Simulation summary

Task: estimate the HSE06+rVV10 on r2SCAN+rVV10 geometries result for one Cr atom on free-standing intact monolayer h-BN under 2% biaxial tension (where it lands, in a periodic sheet of 72 atoms).
Answer: energy of the highest occupied state referenced to the atom-side vacuum level -4.04 eV and bottom empty electronic level, measured from the vacuum level on the side where the atom sits -1.68 eV

Q: What does HSE06+rVV10 on r2SCAN+rVV10 geometries give for one Mg atom on free-standing monolayer 1H-WSe2 with two neighbouring empty Se columns (where it lands, in a periodic sheet of 77 atoms)?
A: The energy of the highest occupied state referenced to the atom-side vacuum level is -5.30 eV and the bottom empty electronic level, measured from the vacuum level on the side where the atom sits is -4.12 eV.

Task: estimate the r2SCAN+rVV10 result for single Zr atom on bicrystalline freestanding monolayer h-BN, 21.8° tilt boundary, 5-7 ring structure with N-N bonds (where it lands from above, in a periodic sheet of 96 atoms) (remark: the cell has a second, opposite boundary).
Answer: energy of the highest occupied state referenced to the atom-side vacuum level -3.14 eV and bottom empty electronic level, measured from the vacuum level on the side where the atom sits -2.36 eV

Task: estimate the HSE06+rVV10 on r2SCAN+rVV10 geometries result for one Sc atom on free-standing pristine monolayer InSe (where it lands, in a periodic sheet of 64 atoms).
Answer: energy of the highest occupied state referenced to the atom-side vacuum level -4.91 eV and bottom empty electronic level, measured from the vacuum level on the side where the atom sits -3.98 eV

Q: What does HSE06+rVV10 on r2SCAN+rVV10 geometries give for single Sc atom on free-standing monolayer 1H-MoTe₂ with one Te of the top layer substituted by O (where it lands from above, in a periodic sheet of 63 atoms)?
A: The energy of the highest occupied state referenced to the atom-side vacuum level is -4.45 eV and the bottom empty electronic level, measured from the vacuum level on the side where the atom sits is -3.49 eV.

Task: estimate the r2SCAN+rVV10 result for one Y atom on free-standing monolayer h-BN with a Stone-Wales defect (where it lands from above, in a periodic sheet of 72 atoms) (remark: the atom heals the defect).
Answer: energy of the highest occupied state referenced to the atom-side vacuum level -3.43 eV and bottom empty electronic level, measured from the vacuum level on the side where the atom sits -2.35 eV

Task: estimate the r2SCAN+rVV10 result for one Pb atom on a free-standing 1H-MoTe₂ monolayer with a top-bottom Te vacancy pair at the closest possible separation (where it lands, in a periodic sheet of 61 atoms).
Answer: energy of the highest occupied state referenced to the atom-side vacuum level -4.74 eV and bottom empty electronic level, measured from the vacuum level on the side where the atom sits -4.16 eV

Q: What does r2SCAN+rVV10 give for GaSe monolayer, free-standing, with one top-side Se point vacancy and one Pb atom (where it lands from above, in a periodic sheet of 63 atoms)?
A: The energy of the highest occupied state referenced to the atom-side vacuum level is -5.29 eV and the bottom empty electronic level, measured from the vacuum level on the side where the atom sits is -4.49 eV.

Q: What does r2SCAN+rVV10 give for Cd adatom on free-standing 1L 1H-WSe₂ with a V_W + 3V_Se defect complex of adjacent sites, cut from the upper face (where it lands from above, in a periodic sheet of 77 atoms)?
A: The energy of the highest occupied state referenced to the atom-side vacuum level is -5.16 eV and the bottom empty electronic level, measured from the vacuum level on the side where the atom sits is -4.53 eV.

Task: estimate the HSE06+rVV10 on r2SCAN+rVV10 geometries result for one rhenium atom on free-standing monolayer 1H-MoSe₂ with a vacancy of one molybdenum and all its six selenium neighbours (where it lands, in a periodic sheet of 74 atoms).
Answer: energy of the highest occupied state referenced to the atom-side vacuum level -5.60 eV and bottom empty electronic level, measured from the vacuum level on the side where the atom sits -4.94 eV

Q: What does HSE06+rVV10 on r2SCAN+rVV10 geometries give for one scandium atom on free-standing monolayer 1H-WSe₂ with a vacancy of one tungsten and all its six selenium neighbours (where it lands, in a periodic sheet of 74 atoms)?
A: The energy of the highest occupied state referenced to the atom-side vacuum level is -5.27 eV and the bottom empty electronic level, measured from the vacuum level on the side where the atom sits is -4.60 eV.

Q: What does r2SCAN+rVV10 give for single Sr atom on free-standing monolayer 1H-WS₂ with one S of the top layer substituted by O (where it lands from above, in a periodic sheet of 81 atoms) (remark: the spin state depends on the k-mesh)?
A: The energy of the highest occupied state referenced to the atom-side vacuum level is -3.52 eV and the bottom empty electronic level, measured from the vacuum level on the side where the atom sits is -3.46 eV.